Simulation summary

According to rev-vdW-DF2//r2SCAN+rVV10, MoOF4 adsorbed on a full inhibitor layer of butanethiol (bound by BuSH → C4H9S* + ½ H2; 6.1 per nm²), less one molecule per cell, on clean W(110) (cell footprint 1.48 nm²) (remark: not checked against measurements; it binds more strongly between the inhibitors; the adsorbed precursor is ionized, so this holds only at about one per cell; the reference layer relaxed to a lower form) has a molecular adsorption energy, E(surface + molecule) − E(surface) − E(molecule) of -1.41 eV.
At the HSE06-D3(BJ)//r2SCAN+rVV10 level, tetrakis(dimethylamido)hafnium adsorbed on a full inhibitor layer of octylphosphonic acid (bound by OctPO3H2 + OH* → PC8H17O3* + H* + H2O; 5.0 per nm²) on non-crystalline HfO₂ with 6.7 surface OH groups per square nanometer (cell footprint 1.19 nm²) (remark: not checked against measurements; one patch of a glass that a learned potential made; the reference layer relaxed to a lower form) shows a molecular adsorption energy, E(surface + molecule) − E(surface) − E(molecule) of -0.60 eV.
At the rev-vdW-DF2//r2SCAN+rVV10 level, bis(tert-butylimido)bis(dimethylamido)molybdenum adsorbed on TiN(111) with a full monolayer of O at the next-layer N lattice sites and 1/3 ML H bonded to O (cell footprint 1.62 nm²) (remark: not checked against measurements) shows a molecular adsorption energy, E(surface + molecule) − E(surface) − E(molecule) of -1.19 eV.
According to rev-vdW-DF2//r2SCAN+rVV10, bis(cyclopentadienyl)ruthenium adsorbed on α-cristobalite SiO₂(101) at a coverage of 4.9 Cl nm⁻² (cell footprint 1.63 nm²) (remark: not checked against measurements) has a molecular adsorption energy, E(surface + molecule) − E(surface) − E(molecule) of -0.42 eV.